Compound; Symmetry; Theory; Result
CFeNa₃O₇Si; No. 11; r2SCAN+U; "EFG tensor eigenvalue Vzz for Fe -3.78 ×10²¹ V/m²; (Vxx − Vyy)/Vzz at the Fe site 0.84; EFG tensor eigenvalue Vzz for Si 0.71 ×10²¹ V/m²; (Vxx − Vyy)/Vzz at the Si site 0.17; EFG tensor eigenvalue Vzz for C 2.98 ×10²¹ V/m²; (Vxx − Vyy)/Vzz at the C site 0.04"
Ca5Mg4Ga; P4/mmm; r2SCAN; "optical reflectivity R at 450 nm 56 %; optical reflectivity R at 550 nm 59 %; optical reflectivity R at 633 nm 64 %; optical reflectivity R at 650 nm 64 %"
Ba₃NP; No. 194; r2SCAN+rVV10 shifted to the HSE06 gap; "refractive index in the long-wavelength limit 2.86; high-frequency relative permittivity 8.18; index of refraction at 589 nm 3.50; Δn(λ → ∞) 0.118; optical birefringence at 589 nm 0.090; photon energy hν at the 1 per micron onset of direct absorption 1.74 eV"
La₂O₅SrZn; No. 140; HSE06; calculated E_gap 4.79 eV
Cl₆CsInMn; No. 149; r2SCAN+U+rVV10; "density of states effective mass for electrons 0.62 m_e; Nc at room temperature 1.2e+19 per cm³; splitting between the lowest CB and the next like-spin CB 1.45 eV; energy separation to the opposite-spin conduction band minimum 0.12 eV; hole eff. mass 11 m_e; hole DOS mass mdh 9.0 m_e"
C24H34N2O12; P-1; r2SCAN+rVV10 shifted to the HSE06 gap; "photon energy hν at the 1 per micron onset of direct absorption 3.21 eV; calculated energy difference ΔE (absorption onset minus band gap) 0.15 eV; photon energy hν at the 10 per micron onset of direct absorption 4.87 eV; direct contribution to the absorption coefficient at 589 nm 0.00 per μm; maximum theoretical PV efficiency for a 0.5-micrometer-thick absorber (direct absorption only) 1.4 %"
Ag₃Br₆Cs; No. 1; r2SCAN+rVV10; "Ag 4d partial density of states at the Fermi level per eV per Ag atom 0.10; Br 4p partial density of states at the Fermi level per eV per Br atom 0.12"
Ta2Nb3Au; P4/mmm; r2SCAN; "unscreened plasma energy of the conduction electrons 5.13 eV; minimum unscreened plasma energy over polarizations 4.13 eV; lowest plasmon energy ħω_pl 15.17 eV; LSPR quality factor −ε′/ε″ (λ = 633 nm) 0.29; solar energy absorption of an opaque layer 34 %; visible transmittance T_vis at a film thickness of 10 nm 24 %"